According to r2SCAN, Mg3Ta2O8 (space group C2/c) (at 600 K) has a Λ_median of heat-carrying phonons of 20 nm, a median speed of heat-carrying phonons of 2.5 km/s and a median phonon lifetime (heat-carrying modes) of 7.4 ps.
At the r2SCAN level, Ba4AgAuO6 (space group Cmcm) (at 600 K) shows a Λ_median of heat-carrying phonons of 15 nm, a median speed of heat-carrying phonons of 2.1 km/s and a median phonon lifetime (heat-carrying modes) of 5.7 ps.
According to r2SCAN, Cu2MgO4 (space group I4_1/a) (at 600 K) has a Λ_median of heat-carrying phonons of 8.7 nm, a median speed of heat-carrying phonons of 3.5 km/s and a median phonon lifetime (heat-carrying modes) of 2.3 ps.
According to r2SCAN+U, Ba2CeSbO6 (space group C2/m) (at 300 K) has a Λ_median of heat-carrying phonons of 3.0 nm, a median speed of heat-carrying phonons of 2.2 km/s and a median phonon lifetime (heat-carrying modes) of 1.7 ps.
At the r2SCAN level, YAlIrO6 (space group P-31c) (at 600 K) shows a Λ_median of heat-carrying phonons of 17 nm, a median speed of heat-carrying phonons of 3.1 km/s and a median phonon lifetime (heat-carrying modes) of 5.1 ps.
At the r2SCAN+U level, beta-MnO2 (space group P4_2/mnm) (at 600 K) shows a Λ_median of heat-carrying phonons of 25 nm, a median speed of heat-carrying phonons of 4.8 km/s and a median phonon lifetime (heat-carrying modes) of 4.8 ps.
According to r2SCAN+rVV10, BaCa2Se3 (space group P-3m1) (at 300 K) has a Λ_median of heat-carrying phonons of 22 nm, a median speed of heat-carrying phonons of 1.9 km/s and a median phonon lifetime (heat-carrying modes) of 12 ps.
According to r2SCAN, Sr2BiScO6 (space group P21/c) (at 300 K) has a Λ_median of heat-carrying phonons of 55 nm, a median speed of heat-carrying phonons of 3.1 km/s and a median phonon lifetime (heat-carrying modes) of 13 ps.
According to r2SCAN, M'-type YbTaO4 (at 300 K) has a Λ_median of heat-carrying phonons of 23 nm, a median speed of heat-carrying phonons of 2.6 km/s and a median phonon lifetime (heat-carrying modes) of 8.5 ps.
According to r2SCAN, La(CN2)F (space group P2_1/m) (at 300 K) has a Λ_median of heat-carrying phonons of 18 nm, a median speed of heat-carrying phonons of 2.8 km/s and a median phonon lifetime (heat-carrying modes) of 5.9 ps.
At the r2SCAN level, Zn2BeO3 (space group Imm2) (at 300 K) shows a Λ_median of heat-carrying phonons of 79 nm, a median speed of heat-carrying phonons of 3.4 km/s and a median phonon lifetime (heat-carrying modes) of 20 ps.
According to r2SCAN, La2ZnTi2O8 (space group P-4m2) (at 300 K) has a Λ_median of heat-carrying phonons of 33 nm, a median speed of heat-carrying phonons of 3.1 km/s and a median phonon lifetime (heat-carrying modes) of 11 ps.
At the r2SCAN+rVV10 level, In5As3Se3 (space group Pmm2) (at 600 K) shows a Λ_median of heat-carrying phonons of 14 nm, a median speed of heat-carrying phonons of 1.5 km/s and a median phonon lifetime (heat-carrying modes) of 10 ps.
At the r2SCAN+rVV10 level, SnTeSe (space group C2/m) (at 600 K) shows a Λ_median of heat-carrying phonons of 9.9 nm, a median speed of heat-carrying phonons of 1.9 km/s and a median phonon lifetime (heat-carrying modes) of 4.4 ps.
At the r2SCAN+U level, YMn3Al4O12 (space group Im-3) (at 600 K) shows a Λ_median of heat-carrying phonons of 21 nm, a median speed of heat-carrying phonons of 4.5 km/s and a median phonon lifetime (heat-carrying modes) of 4.8 ps.
According to r2SCAN+rVV10, Cs2NiP2S6 (space group P2_1/c) (at 300 K) has a Λ_median of heat-carrying phonons of 14 nm, a median speed of heat-carrying phonons of 1.7 km/s and a median phonon lifetime (heat-carrying modes) of 8.3 ps.